Task: estimate the r²SCAN+rVV10 result for the chromium vanadium selenide CrV2Se6 (C2/m).
Answer: elastic constant C44 26.0 GPa, elastic constant C55 28.0 GPa, elastic constant C66 19.4 GPa, elastic constant C15 10.9 GPa, elastic constant C25 4.8 GPa and elastic constant C35 22.3 GPa

Task: estimate the DFT (r2SCAN) result for Y2Co2Zn3 (C2/m).
Answer: average volume per atom 17 Å^3/atom

Task: estimate the DFT (r2SCAN) result for the magnesium manganese gallium germanide MgMn6GaGe5 (Cm).
Answer: orbital-resolved DOS at EF for Mn 3d (eV⁻¹ per Mn atom) 0.47, orbital-resolved DOS at EF for Ga 4s (eV⁻¹ per Ga atom) 0.041, orbital-resolved DOS at EF for Ga 4p (eV⁻¹ per Ga atom) 0.21, orbital-resolved DOS at EF for Ge 4s (eV⁻¹ per Ge atom) 0.017 and orbital-resolved DOS at EF for Ge 4p (eV⁻¹ per Ge atom) 0.18

Task: estimate the DFT (r2SCAN) result for SrLa3Cu4O10 (Pm).
Answer: mean Bader charge on strontium atoms 1.61 e, mean Bader charge on lanthanum atoms 2.14 e, mean Bader charge on copper atoms 1.11 e and mean Bader charge on oxygen atoms -1.25 e

Q: What does DFT (r2SCAN) give for the Ca-Zr-Ni compound CaZrNi2 (P4/mmm)?
A: The CIELAB lightness is 78, the CIELAB a* is -1, the b* is 11 and the C* is 11.

Q: What does DFT (r2SCAN) give for the lanthanum rhodium germanide La2Rh2Ge (C2/c)?
A: The elastic constant C46 is 5.5 GPa.

Task: estimate the r²SCAN+rVV10 result for C18H11ClN2S (P-1).
Answer: average volume per atom 11 Å^3/atom

Q: What does r²SCAN+rVV10 give for C4H6LiN3O6 (P-1)?
A: The electron density-of-states effective mass is 4.2 m0, the NC (300 K) is 2.2e+20 cm⁻³, the energy separation to the next conduction band is 0.54 eV, the hole effective mass mp* is 7.7 m0, the hole DOS effective mass is 14 m0 and the effective density of states in the valence band at 300 K is 1.3e+21 cm⁻³.

Task: estimate the r²SCAN+rVV10 result for CdZrCl6 (P-31m).
Answer: electric field gradient (EFG) Vzz at chlorine nuclei -7.70 ×10²¹ V/m², quadrupole asymmetry parameter for chlorine 0.24, size of the Cl NMR quadrupolar coupling CQ 15.2 MHz and frequency of the uppermost Cl NQR line 7.68 MHz

Q: What does DFT (r2SCAN) give for Rh2SiSb (Pmn2_1)?
A: The CIELAB lightness is 76, the CIELAB a* is -1, the b* is 1 and the C* is 1.

Q: What does DFT (r2SCAN) give for the nickel zinc silicide Ni6Zn5Si (Immm)?
A: The rigidity modulus is 70.8 GPa, the E is 187 GPa, the Poisson's coefficient ν is 0.32, the theoretical density is 8.55 g/cm3, the bulk modulus B is 175 GPa and the universal elastic anisotropy index is 1.4.

Task: estimate the DFT (r2SCAN) result for Ba2ScIrO6 (Fm-3m).
Answer: Ba 5p orbital occupancy per atom 5.9, DOS-weighted average of E − EF over occupied Ba 5p states -11.71 eV, Sc 3d orbital occupancy per atom 1.3, DOS-weighted average of E − EF over occupied Sc 3d states -3.95 eV, Ir 5d orbital occupancy per atom 6.4 and DOS-weighted average of E − EF over occupied Ir 5d states -4.66 eV